DFT results

a-InGaZnO₄ (low density, 4.75 g/cc), O atom (bonded to 2 Ga and 1 Zn at 1.80 to 2.12 Å), undefected host, quenched structure no. 6
functional: LAK on r²SCAN geometries
remark: such values missed their lab check; a learned potential made the glass; the sign means little, as η is near 1
nuclear quadrupole coupling constant C_Q of ¹⁷O: 4.95 MHz